At the r2SCAN on HSE06 geometries level, N on Al's site in wurtzite AlN (P63mc) (charge +3, spin 1/2, about Cs symmetry, nucleus: Al with 4 N at 1.88 to 1.90 Å, 4.6 Å from the atom with the most spin, mean of 2 alike) shows a ²⁷Al quadrupolar coupling constant of 1.96 MHz and a Voronoi spin population of the atom of 0.005 electrons.
At the HSE06 level, an Al vacancy in theta-Al2O3 (charge -2, spin 1/2, on the Al site with 4 O at a mean 1.77 Å, about Cs symmetry, nucleus: Al with 6 O at 1.80 to 2.09 Å, part of the defect, 6.34 Å from the atom with the most spin) shows a ²⁷Al quadrupolar coupling constant of -12.1 MHz, an EFG asymmetry (V_xx − V_yy)/V_zz of 0.53 and a Voronoi spin population of the atom of 0.000 electrons.